DFT results

gaseous AlMe2F, name: fluorodimethylaluminium | ωB97M-V//ωB97X-D3(BJ) (remark: the ion is at best metastable) | RMS radius of the excess-electron orbital in the relaxed anion: 2.5 Å
gaseous ZnMe(NSi2H6), name: (disilylamido)(methyl)zinc | ωB97M-V//ωB97X-D3(BJ) | RMS radius of the excess-electron orbital in the relaxed anion: 2.3 Å
gaseous RhBr(CO)2, name: bromodicarbonylrhodium | ωB97M-V//ωB97X-D3(BJ) | RMS radius of the excess-electron orbital in the relaxed anion: 1.9 Å
gaseous AlMe2(Me-amd), name: (N,N'-dimethylacetamidinato)dimethylaluminium | ωB97M-V//ωB97X-D3(BJ) (remark: the ion is at best metastable) | RMS radius of the excess-electron orbital in the relaxed anion: 2.2 Å
gaseous BCl2(NCO), name: dichloro(isocyanato)borane | ωB97M-V//ωB97X-D3(BJ) | RMS radius of the excess-electron orbital in the relaxed anion: 2.0 Å
gaseous BEt2Cl, name: chlorodiethylborane | ωB97M-V//ωB97X-D3(BJ) (remark: the ion is at best metastable) | RMS radius of the excess-electron orbital in the relaxed anion: 2.2 Å
gaseous Ge(O)Me2, name: dimethyloxogermanium | ωB97M-V//ωB97X-D3(BJ) | RMS radius of the excess-electron orbital in the relaxed anion: 2.0 Å
gaseous Se(SiMe3)2, name: bis(trimethylsilyl)selenium | ωB97M-V//ωB97X-D3(BJ) (remark: the ion is at best metastable) | RMS radius of the excess-electron orbital in the relaxed anion: 2.4 Å